Q: What does MACE-MPA-0 (machine-learned potential) give for tetragonal Mg3Ag2In [P4/mmm]?
A: The modulus of rigidity (Hill average) is 18.93 GPa, the Young's modulus (Voigt–Reuss–Hill average) is 50.22 GPa, the elastic stiffness c11 is 64.84 GPa, the elastic stiffness c12 is 42.38 GPa, the elastic stiffness c13 is 42.19 GPa and the elastic stiffness c33 is 53.12 GPa.

Q: What does DFT (PBEsol) give for monoclinic HfSn2PtS8 [C2/m]?
A: The modulus of rigidity (Hill average) is 26.63 GPa, the Young's modulus (Voigt–Reuss–Hill average) is 65.65 GPa, the isotropic Poisson ratio (VRH) is 0.233, the v_L (polycrystal) is 3.757 km s⁻¹ and the transverse sound velocity v_t of the polycrystalline aggregate is 2.217 km s⁻¹.

Task: estimate the MACE-MPA-0 (machine-learned potential) result for NbPtCu4 [F-43m].
Answer: modulus of rigidity (Hill average) 82.40 GPa, Young's modulus (Voigt–Reuss–Hill average) 217.4 GPa, elastic stiffness c11 320.7 GPa, elastic stiffness c12 140.7 GPa, elastic stiffness c44 77.68 GPa and isotropic Poisson ratio (VRH) 0.319

Task: estimate the PET-OMAD-S (machine-learned potential) result for monoclinic Cd2Si2P3As [C2].
Answer: modulus of rigidity (Hill average) 36.86 GPa, Young's modulus (Voigt–Reuss–Hill average) 95.36 GPa, isotropic Poisson ratio (VRH) 0.294, v_L (polycrystal) 5.404 km s⁻¹, transverse sound velocity v_t of the polycrystalline aggregate 2.920 km s⁻¹ and Debye temperature (elastic) 348.7 K